Calculated properties

Task: estimate the ωB97M-V/SMD//B3LYP-D4 result for the transition state in the aqueous cleavage of the Hf-N bond of Hf(NH2)3-NHHf(NH2)3 (a cluster model of a nitrogen-rich nitride of Hf) by water (3 further explicit waters, in pure water, hydrolysis; at this point: Hf-N breaks).
Answer: Wiberg bond order (WBO) of the hafnium–nitrogen bond to the leaving group 0.05, intrinsic atomic orbital (IAO) charge on the Hf center 1.57 e and charge of the departing N atom in the intrinsic atomic orbital basis -0.99 e